GGA-PBEsol run on SnCd4S3Se2 (No. 12) finished: formation energy = -0.51 eV per atom